formula; space group; system; method; remark; isotropic HFCC of ²⁹Si [MHz]; anisotropic part b of the silicon-29 hyperfine interaction (where A∥ = a + 2b) [MHz]
β-Si3N4; P63/m; P on N's site, charge +1, spin 1/2, on the N site with 3 Si at a mean 1.73 Å, about C3h symmetry, nucleus: Si with 4 N at 1.72 to 1.74 Å, 3.97 Å from the atom with the most spin, mean of 6 alike; DD-PBE0 on HSE06 geometries; "this charge is never the stable one; the isotropic part lacks core polarization"; -0.47; -0.21